Calculated properties

Q: What does HSE06 give for a neutral Mg vacancy (site 1 of 3) in Mg3TiRh4 (space group P4/mmm) (32-atom cell)?
A: The DOS within ~0.4 eV of E_F is 0.367 states/eV per atom.

Q: What does HSE06 give for ErRuAuSn (space group I-4m2)?
A: The magnetization M is 0.78 μB/atom.